First-principles data

When a N-for-O substitution (NO) in hafnium(IV) silicate (I41/amd) (charge +3, spin 1, about C1 symmetry, nucleus: O with 1 N at 1.29 Å, 1 Si at 1.77 Å and 1 Hf at 2.68 Å, 1.29 Å from the atom with the most spin) is calculated with DD-PBE0 on HSE06 geometries (remark: this charge is never the stable one; a lower, rearranged state exists), the isotropic ¹⁷O hyperfine constant A_iso is -18.1 MHz, the A_dip(¹⁷O) (A∥ = A_iso + 2A_dip) is 13.7 MHz, the nuclear quadrupole coupling constant of ¹⁷O is -9.91 MHz and the Voronoi atomic spin population ρ is 0.297 electrons.
We ran DD-PBE0 on HSE06 geometries on Al on Si's site next to F on O's site in α-quartz SiO2 (P3221) (charge -1, spin 1/2, about C1 symmetry, nucleus: O with 2 Si at 1.60 to 1.65 Å, 1.65 Å from the atom with the most spin) (remark: this charge is never the stable one) and found that its isotropic ¹⁷O hyperfine constant A_iso is -57.7 MHz, its A_dip(¹⁷O) (A∥ = A_iso + 2A_dip) is -3.46 MHz, its nuclear quadrupole coupling constant of ¹⁷O is -5.84 MHz and its Voronoi atomic spin population ρ is 0.026 electrons.
When a Cr-for-Hf substitution (CrHf) in monoclinic hafnium(IV) oxide (P21/c) (charge -1, spin 3/2, about C1 symmetry, nucleus: O with 1 Cr at 2.04 Å and 2 Hf at 2.05 to 2.12 Å, 2.04 Å from the atom with the most spin) is calculated with DD-PBE0 on HSE06 geometries, the isotropic ¹⁷O hyperfine constant A_iso is 3.63 MHz, the A_dip(¹⁷O) (A∥ = A_iso + 2A_dip) is 1.28 MHz, the nuclear quadrupole coupling constant of ¹⁷O is -2.66 MHz and the Voronoi atomic spin population ρ is 0.012 electrons.
When an O–O defect pair (O_i–O_i) in m-zirconium(IV) oxide (charge +1, spin 1/2, about C1 symmetry, nucleus: O with 1 O at 1.45 Å and 3 Zr at 2.14 to 2.37 Å, part of the defect, 3.83 Å from the atom with the most spin) is calculated with PBEsol on HSE06 geometries, the isotropic ¹⁷O hyperfine constant A_iso is 0.32 MHz, the A_dip(¹⁷O) (A∥ = A_iso + 2A_dip) is -0.14 MHz, the nuclear quadrupole coupling constant of ¹⁷O is -16.4 MHz and the Voronoi atomic spin population ρ is -0.001 electrons.
We ran r²SCAN on HSE06 geometries on a Mg–vacancy defect pair (MgAl–VO) in alpha-aluminum(III) oxide (R-3c) (charge 0, spin 1/2, about C1 symmetry, nucleus: O with 4 Al at 1.87 to 1.98 Å, 3.26 Å from the atom with the most spin) (remark: in a test radical the isotropic part was over 25% off the all-electron value) and found that its isotropic ¹⁷O hyperfine constant A_iso is -33.5 MHz and its A_dip(¹⁷O) (A∥ = A_iso + 2A_dip) is -6.02 MHz.
We ran PBEsol on HSE06 geometries on a Ti-for-Hf substitution (TiHf) in ordered Hf0.5Zr0.5O2 (Pc) (polar orthorhombic phase, Hf and Zr in alternate (001) planes, charge -2, spin 1, about C1 symmetry, nucleus: O with 1 Zr at 2.03 Å, 1 Hf at 2.06 Å and 1 Ti at 2.15 Å, 2.15 Å from the atom with the most spin) and found that its isotropic ¹⁷O hyperfine constant A_iso is 3.67 MHz, its A_dip(¹⁷O) (A∥ = A_iso + 2A_dip) is 0.36 MHz, its nuclear quadrupole coupling constant of ¹⁷O is 1.15 MHz and its Voronoi atomic spin population ρ is 0.028 electrons.
We ran DD-PBE0 on HSE06 geometries on a vacancy of Zn in wurtzite ZnO (P63mc) (charge 0, spin 1, about Cs symmetry, nucleus: O with 4 Zn at 1.95 to 1.99 Å, 3.02 Å from the atom with the most spin, mean of 2 alike) and found that its isotropic ¹⁷O hyperfine constant A_iso is -1.87 MHz, its A_dip(¹⁷O) (A∥ = A_iso + 2A_dip) is -3.17 MHz, its nuclear quadrupole coupling constant of ¹⁷O is -0.67 MHz and its Voronoi atomic spin population ρ is 0.034 electrons.
We ran r²SCAN on HSE06 geometries on an oxygen–silicon divacancy (VO–VSi) in disilicon dinitride oxide (Cmc21) (charge -3, spin 1/2, about C1 symmetry, nucleus: O with 2 Si at 1.63 Å, 3.83 Å from the atom with the most spin) (remark: in a test radical the isotropic part was over 25% off the all-electron value) and found that its isotropic ¹⁷O hyperfine constant A_iso is -5.67 MHz and its A_dip(¹⁷O) (A∥ = A_iso + 2A_dip) is -0.46 MHz.
We ran HSE06 hybrid DFT on a Hg-for-Ga substitution (HgGa) in indium gallium zinc oxide (P2/m) (Ga and Zn ordered in rows, charge 0, spin 1/2, about Cs symmetry, nucleus: O with 1 Ga at 1.85 Å, 2 Zn at 1.95 to 2.18 Å and 1 Hg at 2.21 Å, 2.88 Å from the atom with the most spin, mean of 2 alike) and found that its isotropic ¹⁷O hyperfine constant A_iso is -17.3 MHz, its A_dip(¹⁷O) (A∥ = A_iso + 2A_dip) is -17.6 MHz, its nuclear quadrupole coupling constant of ¹⁷O is 4.15 MHz, its quadrupole asymmetry parameter is 0.51, its Voronoi atomic spin population ρ is 0.099 electrons and its site-projected net spin of s character (PAW sphere) is 0.003 electrons.
When Cr on Ga's site in β-Ga2O3 (C2/m) (charge +1, spin 1, on the Ga site with 6 O at a mean 2.00 Å, about Cs symmetry, nucleus: O with 2 Ga at 1.86 to 2.01 Å and 1 Cr at 1.88 Å, 1.88 Å from the atom with the most spin, mean of 2 alike) is calculated with DD-PBE0 on HSE06 geometries, the isotropic ¹⁷O hyperfine constant A_iso is 2.16 MHz, the A_dip(¹⁷O) (A∥ = A_iso + 2A_dip) is 2.36 MHz, the nuclear quadrupole coupling constant of ¹⁷O is 4.16 MHz and the Voronoi atomic spin population ρ is 0.006 electrons.
When a Cu-for-In substitution (CuIn) in c-diindium trioxide (charge +1, spin 3/2, on the In site with 6 O at a mean 2.18 Å, about C1 symmetry, nucleus: O with 1 Cu at 2.08 Å and 3 In at 2.16 to 2.22 Å, 2.08 Å from the atom with the most spin) is calculated with PBEsol on HSE06 geometries (remark: the ground state is unsure; not a gapped ground state in this method), the isotropic ¹⁷O hyperfine constant A_iso is -12.4 MHz, the A_dip(¹⁷O) (A∥ = A_iso + 2A_dip) is -8.50 MHz, the nuclear quadrupole coupling constant of ¹⁷O is -2.88 MHz and the Voronoi atomic spin population ρ is 0.168 electrons.
We ran PBEsol on HSE06 geometries on a vacancy on the O sublattice (VO) in rutile (titanium(IV) oxide) (charge 0, spin 1, about C1 symmetry, nucleus: O with 3 Ti at 1.87 to 2.00 Å, 4.04 Å from the atom with the most spin) and found that its isotropic ¹⁷O hyperfine constant A_iso is 2.44 MHz, its A_dip(¹⁷O) (A∥ = A_iso + 2A_dip) is -1.13 MHz and its Voronoi atomic spin population ρ is 0.013 electrons.
We ran r²SCAN on HSE06 geometries on N on O's site in rutile SnO2 (P42/mnm) (charge +2, spin 1/2, about C1 symmetry, nucleus: O with 1 N at 1.40 Å and 3 Sn at 2.20 to 2.44 Å, 1.4 Å from the atom with the most spin) (remark: this charge is never the stable one; in a test radical the isotropic part was over 25% off the all-electron value) and found that its isotropic ¹⁷O hyperfine constant A_iso is -20.2 MHz and its A_dip(¹⁷O) (A∥ = A_iso + 2A_dip) is -18.9 MHz.